When an unsupported (101) nanosheet comprising 6 cationic layers of t-ZrO2 (P42/nmc) (indexed on a 3.6 × 3.6 × 5.2 Å cell, with 2 H2O taken up on each face, doped with 1 Ge for Zr per 45 Å² cell, dopants in the second cation layer) is calculated with r²SCAN on r²SCAN+rVV10 geometries (remark: not checked against measurements; sensitive to the arrangement of H), the ΔE_vac(doped) − ΔE_vac(undoped) with ΔE_vac taken as dopant-side face minus far face is 0.25 eV.
When a free-standing (111) film of 6 cation layers cut from polar orthorhombic (Pca21) ZrO2 (polar axis c, with 1 × (OH⁻ added on the positive face and H⁺ added on the negative face), doped with 2 La for Zr and 1 O vacancy per 46 Å² cell, dopants in the middle layers) is calculated with r²SCAN on r²SCAN+rVV10 geometries (remark: not checked against measurements; the doped film is only metastable; sensitive to the arrangement of H; its sign can depend on which middle layer the dopants took), the doping-induced change in the vacuum level difference (positive polar surface minus negative polar surface) is 0.30 eV.
When a free-standing (101) film of 6 cation layers cut from tetragonal (P42/nmc) Hf0.5Zr0.5O2 (indexed on a 3.6 × 3.6 × 5.2 Å cell, Hf and Zr in alternate planes, with 2 H2O taken up on each face, doped with 1 Si for Hf per 45 Å² cell, dopants in the middle layers) is calculated with r²SCAN+rVV10 (remark: not checked against measurements; sensitive to the arrangement of H; its sign can depend on which middle layer the dopants took), the ΔE_vac(doped) − ΔE_vac(undoped), both taken as the originally higher-E_vac face minus the originally lower one is -0.08 eV.
When a free-standing (001) film of 6 cation layers cut from polar orthorhombic (Pca21) Hf0.5Zr0.5O2 (polar axis c, Hf and Zr in alternate planes, 1×2 cell, with 2 × (OH⁻ added on the positive face and H⁺ added on the negative face), doped with 1 Be for Hf and 1 O vacancy per 53 Å² cell, dopants in the middle layers) is calculated with LDA on r²SCAN+rVV10 geometries (remark: not checked against measurements; the doped film is only metastable; includes a rearrangement of a face; sensitive to the arrangement of H; its sign can depend on which middle layer the dopants took), the doping-induced change in the vacuum level difference (positive polar surface minus negative polar surface) is 0.66 eV.
We ran r²SCAN+rVV10 on an unsupported 6-cation-layer ZrO2 (-111) slab cleaved from the monoclinic P21/c phase (with 2 H2O taken up on each face, doped with 2 N for O and 1 O vacancy per 44 Å² cell, dopants in the second cation layer) (remark: not checked against measurements; sensitive to the arrangement of H) and found that its ΔE_vac(doped) − ΔE_vac(undoped) with ΔE_vac taken as dopant-side face minus far face is 0.23 eV.
We ran r²SCAN on r²SCAN+rVV10 geometries on an unsupported 6-cation-layer (001) slab cleaved from ferroelectric o-ZrO2 (Pca21) (polar axis c, 1×2 cell, with 2 × (OH⁻ added on the positive face and H⁺ added on the negative face), doped with 1 Nb for Zr and 1 N for O per 53 Å² cell, dopants in the middle layers) (remark: not checked against measurements; sensitive to the arrangement of H; its sign can depend on which middle layer the dopants took) and found that its doping-induced change in the vacuum level difference (positive polar surface minus negative polar surface) is -0.02 eV.
When a (0001)-cut slab of B4 (wurtzite, P63mc) AlN with 7 cationic layers and vacuum on both sides (2×2 cell, with 3 × (OH⁻ added on the positive face and H⁺ added on the negative face), doped with 1 Ga for Al per 33 Å² cell, dopants in the outermost cation layer at the polarization's negative face) is calculated with PBEsol on r²SCAN+rVV10 geometries (remark: not checked against measurements; sensitive to the arrangement of H), the doping-induced change in the vacuum level difference (positive polar surface minus negative polar surface) is -0.02 eV.
When an unsupported 6-cation-layer (111) slab cleaved from ferroelectric o-Hf0.5Zr0.5O2 (Pca21) (polar axis c, Hf and Zr in alternate planes, with 1 × (OH⁻ added on the positive face and H⁺ added on the negative face), doped with 2 N for O and 1 O vacancy per 45 Å² cell, dopants in the outermost cation layer at the polarization's negative face) is calculated with PBEsol on r²SCAN+rVV10 geometries (remark: not checked against measurements; includes a lasting rearrangement of the host; sensitive to the arrangement of H), the doping-induced change in the vacuum level difference (positive polar surface minus negative polar surface) is -0.28 eV.
We ran PBEsol on r²SCAN+rVV10 geometries on a free-standing (101) film of 6 cation layers cut from tetragonal (P42/nmc) Hf0.5Zr0.5O2 (indexed on a 3.6 × 3.6 × 5.2 Å cell, Hf and Zr in alternate planes, with 2 H2O taken up on each face, doped with 1 La for Hf and 1 interstitial H per 45 Å² cell, dopants in the second cation layer at the face with the higher vacuum level before doping) (remark: not checked against measurements; sensitive to the arrangement of H) and found that its ΔE_vac(doped) − ΔE_vac(undoped), both taken as the originally higher-E_vac face minus the originally lower one is -0.30 eV.
When an unsupported 6-cation-layer (001) slab cleaved from ferroelectric o-HfO2 (Pca21) (polar axis c, 1×2 cell, with 2 × (OH⁻ added on the positive face and H⁺ added on the negative face), doped with 1 Al for Hf and 1 F for O per 52 Å² cell, dopants in the middle layers) is calculated with LDA on r²SCAN+rVV10 geometries (remark: not checked against measurements; includes a rearrangement of a face; sensitive to the arrangement of H; its sign can depend on which middle layer the dopants took), the doping-induced change in the vacuum level difference (positive polar surface minus negative polar surface) is -1.59 eV.
We ran r²SCAN+rVV10 on an unsupported 6-cation-layer Hf0.5Zr0.5O2 (-111) slab cleaved from the monoclinic P21/c phase (Hf and Zr in alternate planes, with 2 H2O taken up on each face, doped with 2 Gd for Hf and 1 O vacancy per 44 Å² cell, dopants in the middle layers) (remark: not checked against measurements; sensitive to the arrangement of H; its sign can depend on which middle layer the dopants took) and found that its ΔE_vac(doped) − ΔE_vac(undoped), both taken as the originally higher-E_vac face minus the originally lower one is 0.46 eV.